DFT results

At the PET-MAD-S 1.6 (machine-learned potential) level, SnGe3 (space group P-4m2) shows an energy of mixing from Ge and Sn in the Fd-3m structure of 40.53 meV/atom.